First-principles data

According to DFT (PBEsol), fcc Ni (remark: doubtful) has a ρ_calc of 9.388 g/cm^3. When it is measured, the density is 8.85 g/cm³ (99.0% Ni, annealed).
At the DFT (PBEsol) level, TiVO4 (space group Pnc2) (under biaxial strain of -3.6% in the (100) plane) shows a DOS within ~0.4 eV of EF of 0.426 states/eV per atom, a spin polarization around the Fermi energy of 90.19 %, a maximum atom-resolved spin moment of 0.930 μB, an energy relative to the unstrained structure of 33.91 meV atom⁻¹ and a mean in-plane normal stress in the tension-positive convention of -15.53 GPa.
According to EAM (force field), FeCo7 (space group Cmm2) has a K0 of 181 GPa.
According to DFT (PBE), AgMoO3 (space group Pm-3m) (fixed AgNbO3 cell) (remark: doubtful) has a DOS within ~0.2 eV of EF of 0.252 states/eV per atom and a spin polarization around the Fermi energy of 5.45 %.